First-principles data

When a neutral S monovacancy in trigonal S2 Ti1 in P3̄m1 (27-atom simulation cell, S-rich chemical potentials) is calculated with DFT-LDA (remark: doubtful: it includes the strain energy of another functional's geometry), the defect formation energy is 2.35 eV.
When a neutral Sc monovacancy in rhombohedral Al2 Ga1 N6 Sc3 in R3 (24-atom supercell, referenced to the pure elements) is calculated with AM05 (remark: doubtful: it includes the strain energy of another functional's geometry), the defect formation energy is 10.00 eV.